Simulation summary

compound, space group, case, method, result, measured
Hg3Bi, Fm-3m, -, PBE, formation energy 0.11 eV/atom, -
trigonal In2Ga2SSe3, P3m1, ε_biax = +1.5% in the (0001) plane, PET-OMat-S+D3(BJ) (machine-learned potential), volume 26.8 Å³/atom, -
B2 FeCo, Pm-3m, -, SCAN, magnetic moment 2.38 μB/atom, saturation moment per atom = 2.4 μB (nearly complete atomic order)
Ta2N3, P-3m1, on the lattice of V2N3, PBE, calculated band gap 0.00 eV, -